Computed values

Q: What does r2SCAN meta-GGA give for an O vacancy (charge +2) in amorphous phase of In-Ga-Zn-O with 1:3:6 cation stoichiometry (remark: not checked against measurements; a learned potential made the glass; without the cell's charged background, about 0.2 eV higher per unit of positive charge; with the core hole its sign may differ; some sites aren't minima in HSE06; some sites include a lasting rearrangement of the glass)?
A: The initial-state O 1s binding-energy shift (averaged over the O within 4 Å of the defect, relative to the same atoms without it, mean over 17 sites) is 0.13 eV, the initial-state O 1s binding-energy shift (averaged over the O within 4 Å of the defect, relative to the same atoms without it, lowest of 17 sites) is -0.17 eV and the initial-state O 1s binding-energy shift (averaged over the O within 4 Å of the defect, relative to the same atoms without it, highest of 17 sites) is 0.33 eV.

Task: estimate the r2SCAN-D4//PBE0-D3(BJ) result for the gas-phase reaction [Sn(OiPr)4]2 → 2 Sn(OiPr)4 (remark: not checked against measurements).
Answer: dissociation enthalpy at 298 K 135.2 kJ/mol

Q: What does r2SCAN+rVV10 give for a wurtzite Al0.67Sc0.33N(0001) capacitor with short-circuited Cu(111) electrodes (8 cation layers thick, ordered alloy with minority cations in zigzag chains, fcc Cu strained to match the film, abrupt interfaces, single domain) (remark: not checked against measurements)?
A: The out-of-plane zero-field polarization of the structure in the film's middle (counted from the layered hexagonal structure) is 104.9 μC/cm², the electric displacement field in the film's middle is 104.1 μC/cm², the out-of-plane strain in the film's middle (relative to the bulk at the same in-plane lattice) is 0.1 % and the mean out-of-plane polar cation-anion offset in the bulk is 0.50 Å.

Task: estimate the ωB97M-V//ωB97X-D3(BJ) result for the gas-phase dissociation Si(tBu)F3 → SiF3 + tBu (remark: not checked against measurements).
Answer: bond dissociation energy at 0 K 3.99 eV

Task: estimate the rev-vdW-DF2 result for N/Ti-terminated TiN(100) with adsorbed CH2CH.
Answer: shortest bond from adsorbate C to surface Ti 2.16 Å, longest C-H bond length within the adsorbate 1.11 Å and C-C bond length within the adsorbate 1.34 Å

Task: estimate the r2SCAN meta-GGA result for lithium incorporated on the hafnium sublattice (LiHf) in monoclinic hafnia [#14] (lowest-energy configuration for each charge state) (remark: not checked against measurements).
Answer: relaxation volume (charge -3, Fermi level at the valence band top) 6.9 Å³, relaxation volume (charge -3, Fermi level at the conduction band bottom) 4.3 Å³, slope of the formation energy with tensile biaxial strain in the (001) plane (charge -3, Fermi level at the valence band top) -140 meV/% and slope of the formation energy with tensile strain under uniaxial stress along [100] (charge -3, Fermi level at the valence band top) -149 meV/%

Task: estimate the rev-vdW-DF2//r2SCAN+rVV10 result for butanethiol adsorbed on bare Ir(111) (1.02 nm² cell) (remark: this method missed its lab check on desorption).
Answer: molecular adsorption energy (negative if bound) -1.65 eV

Q: What does CCSD(T)//ωB97X-D3(BJ) give for the fragmentation of an isolated RuF(CO) molecule into RuF⁻ and CO upon electron attachment (remark: not checked against measurements)?
A: The thermochemical threshold energy at 0 K is 0.49 eV.

Q: What does r2SCAN with spin–orbit coupling + Boltzmann transport with a constant mean free path give for B2 ScPt (r2SCAN-relaxed structure) (remark: the same calculation in r2SCAN missed its lab check; the lattice has imaginary phonons at 295 K in one or more functionals)?
A: The ordinary weak-field Hall coefficient at 295 K (negative if electron-like) is 0.461 ×10⁻¹⁰ m³/C.

Q: What does r2SCAN meta-GGA give for Co on Ag's site at the coherent twin boundary on (111) in Ag [Fm-3m] (remark: this method missed its lab check; an electronic state is unsure)?
A: The change in the fault energy per 1% of sites (estimated for a dilute random solution) is 1.9 mJ/m².

Task: estimate the r2SCAN+rVV10 result for AlCl3 on the hydroxylated (001) facet of monoclinic-phase ZrO2 bearing 7.5 bridging OH nm⁻² (adsorbed without dissociation, 0.93/nm²).
Answer: net Bader charge on the adsorbate 0.16 e and vacuum level shift on adsorption 1.35 eV

Q: What does r2SCAN meta-GGA give for an In atom (bonded to 5 O; 3.73 Å from the defect) at an O vacancy (charge +2; the missing O was bonded to 1 In and 3 Ga; nearest metals In at 2.0 Å, Ga at 2.2 Å, Ga at 2.4 Å, Ga at 2.8 Å and Ga at 3.3 Å) in amorphous indium gallium oxide with an atomic In:Ga ratio of 1:5 (remark: not checked against measurements; a learned potential made the glass; includes a lasting rearrangement of the glass; without the cell's charged background, about 0.2 eV higher per unit of positive charge; with the core hole its sign may differ)?
A: The initial-state In 1s binding-energy shift (relative to its element's mean in the defect-free film) is 0.62 eV and the initial-state In 1s binding-energy shift (relative to the same atom without the defect) is 0.20 eV.

Task: estimate the scalar-relativistic LDA result for an isolated neutral H–Zr atom pair (lowest state found, referenced to the free atoms) (remark: not checked against measurements).
Answer: interaction energy (1.2 Å apart) 1.222 eV, interaction energy (1.3 Å apart) -0.500 eV, interaction energy (1.4 Å apart) -1.637 eV and interaction energy (1.5 Å apart) -2.359 eV

Q: What does scalar-relativistic r2SCAN give for an isolated neutral Na–Co atom pair (interaction energy as a fraction of the bare internuclear repulsion, lowest state identified) (remark: not checked against measurements)?
A: The screening function (0.45 Å apart) is 0.0842, the screening function (0.5 Å apart) is 0.0679, the screening function (0.6 Å apart) is 0.0461 and the screening function (0.7 Å apart) is 0.0327.

Q: What does r2SCAN+rVV10 give for F-covered Mo(110) at a coverage of 14.3 F atoms/nm², starting from the clean surface (0.84 nm² surface cell)?
A: The number of broken back bonds in the cell is 0.0.

Q: What does r2SCAN+rVV10 give for (Be, Ti)-codoped w-AlN with Be on 16.7% and Ti on 16.7% of cation sites (zero pressure, one Al32Be8Ti8N48 SQS)?
A: The effective coordination number of N is 3.9 and the mean bond length of N is 1.878 Å.